DFT results

Compound & Symmetry & Theory & Hyperbolic spectral bandwidth Δ(ħω) [eV] & Average interband ε₂ between 800 and 2500 nm \\
\hline
Ti-Nb-Mo compound Ti2NbMo3 & Imma, No. 74 & r2SCAN meta-GGA & 0.00 & 41 \\